Compound; Case; Functional; Remark; Result
low-density non-crystalline InGaZnO₄ (mass density 4.75 g/cm³); "O atom (bonded to 1 In, 1 Ga and 2 Zn; 3.11 Å from the defect) at an O vacancy (charge 0; the missing O was bonded to 3 In; nearest metals In at 1.7 Å, In at 1.9 Å, In at 2.0 Å, Zn at 3.1 Å and Zn at 3.4 Å)"; LAK on r2SCAN geometries; "such values missed their lab check; a learned potential made the glass"; nuclear quadrupole coupling constant C_Q of ¹⁷O 3.36 MHz
amorphous In-Ga-Zn-O (In:Ga:Zn = 2:2:1); "O atom (bonded to 2 In and 2 Ga; 3.15 Å from the defect) at interstitial H (charge -1; as H on metal; nearest metals Zn at 1.6 Å, In at 1.9 Å, In at 3.0 Å, Zn at 3.3 Å and Zn at 3.3 Å)"; LAK on r2SCAN geometries; "such values missed their lab check; a learned potential made the glass; usually not the lowest form at this charge; includes a lasting rearrangement of the glass"; nuclear quadrupole coupling constant C_Q of ¹⁷O -1.82 MHz
non-crystalline In-Zn oxide of metal composition In:Zn = 1:1; "O atom (bonded to 2 In and 1 Zn; 2.82 Å from the defect) at an O vacancy (charge +2; the missing O was bonded to 3 In and 2 Zn; nearest metals In at 2.0 Å, In at 2.4 Å, Zn at 2.5 Å, Zn at 2.7 Å and In at 2.7 Å)"; r²SCAN; "such values missed their lab check; a learned potential made the glass"; "nuclear quadrupole coupling constant C_Q of ¹⁷O 3.77 MHz; EFG tensor asymmetry 0.50"
non-crystalline In-Zn oxide of metal composition In:Zn = 2:1; "O atom (bonded to 3 In; 3.34 Å from the defect) at interstitial H (charge -1; as a hydroxyl; nearest metals In at 2.6 Å, Zn at 2.7 Å, In at 2.7 Å, In at 2.7 Å and Zn at 2.8 Å)"; r²SCAN; "such values missed their lab check; a learned potential made the glass; it may ionize in a larger cell; metals trap two of the electrons, and in HSE06 such forms are almost never as stable as charge +1"; "nuclear quadrupole coupling constant C_Q of ¹⁷O 5.08 MHz; EFG tensor asymmetry 0.65"
amorphous Ga₂O₃; "O atom (bonded to 3 Ga; 3.74 Å from the defect) at an O vacancy holding one H (charge -1; as H on metal; the missing O was bonded to 3 Ga; nearest metals Ga at 1.7 Å, Ga at 1.8 Å, Ga at 2.5 Å, Ga at 3.0 Å and Ga at 3.7 Å)"; r²SCAN; "such values missed their lab check; a learned potential made the glass; metals trap two of the electrons, and in HSE06 such forms are almost never as stable as charge +1"; "nuclear quadrupole coupling constant C_Q of ¹⁷O 3.30 MHz; EFG tensor asymmetry 0.69"
amorphous In-Ga-Zn-O (In:Ga:Zn = 2:3:1); "O atom (bonded to 1 Ga and 2 Zn; to 2 Ga and 1 Zn without the defect; 2.83 Å from the defect) at interstitial H (charge -1; as H on metal; nearest metals Ga at 1.5 Å, Ga at 1.9 Å, Ga at 3.1 Å, Ga at 3.6 Å and In at 3.8 Å)"; HSE06 on r2SCAN geometries; "such values missed their lab check; a learned potential made the glass; usually not the lowest form at this charge; includes a lasting rearrangement of the glass; the sign means little, as η is near 1"; nuclear quadrupole coupling constant C_Q of ¹⁷O -4.34 MHz
amorphous In-Ga-Zn-O (In:Ga:Zn = 1:1:2); "O atom (bonded to 2 In and 1 Ga; 2.78 Å from the defect) at interstitial H (charge -1; as a hydroxyl; nearest metals Zn at 2.3 Å, Zn at 2.4 Å, In at 2.5 Å, Ga at 2.6 Å and Ga at 2.8 Å)"; r²SCAN; "such values missed their lab check; a learned potential made the glass; it may ionize in a larger cell; metals trap two of the electrons, and in HSE06 such forms are almost never as stable as charge +1"; "nuclear quadrupole coupling constant C_Q of ¹⁷O 4.80 MHz; EFG tensor asymmetry 0.28"
amorphous In-Ga-Zn-O (In:Ga:Zn = 3:1:2); "O atom (bonded to 2 In and 1 Ga; 3.85 Å from the defect) at interstitial H (charge +1; as a hydroxyl; nearest metals Ga at 2.7 Å, In at 2.8 Å, In at 2.8 Å, In at 2.8 Å and Zn at 2.9 Å)"; LAK on r2SCAN geometries; "such values missed their lab check; a learned potential made the glass; includes a lasting rearrangement of the glass"; nuclear quadrupole coupling constant C_Q of ¹⁷O 3.54 MHz
amorphous In-Ga-Zn-O (In:Ga:Zn = 4:2:3); "O atom (bonded to 3 In and 1 Zn; 3.67 Å from the defect) at an O vacancy (charge +2; the missing O was bonded to 1 In, 1 Ga and 1 Zn; nearest metals Zn at 2.0 Å, Ga at 2.5 Å, In at 2.5 Å, Zn at 3.2 Å and Ga at 3.6 Å)"; HSE06 on r2SCAN geometries; "such values missed their lab check; a learned potential made the glass"; nuclear quadrupole coupling constant C_Q of ¹⁷O 1.21 MHz
amorphous In-Ga-Zn oxide (In:Ga:Zn = 2:1:1); O atom (bonded to 2 In and 2 Ga at 1.92 to 2.29 Å), defect-free, quenched sample 7; r2SCAN with semicore states; "such values missed their lab check; a learned potential made the glass"; nuclear quadrupole coupling constant C_Q of ¹⁷O 2.07 MHz
amorphous In-Ga-Zn-O (In:Ga:Zn = 2:1:3); O atom (bonded to 1 In, 1 Ga and 2 Zn at 1.84 to 2.19 Å) (the lower in coupling of 2 such), pristine, quenched model 2; LAK on r2SCAN geometries; "such values missed their lab check; a learned potential made the glass"; nuclear quadrupole coupling constant C_Q of ¹⁷O -1.36 MHz
amorphous In-Ga-Zn-O (In:Ga:Zn = 3:2:1); "O atom (bonded to 3 In and 1 Ga; 2.66 Å from the defect) at an O vacancy (charge 0; the missing O was bonded to 2 In and 2 Ga; nearest metals In at 2.1 Å, In at 2.1 Å, Ga at 2.1 Å, Ga at 2.4 Å and In at 3.5 Å)"; r²SCAN; "such values missed their lab check; a learned potential made the glass; the sign means little, as η is near 1"; "nuclear quadrupole coupling constant C_Q of ¹⁷O 2.32 MHz; EFG tensor asymmetry 0.92"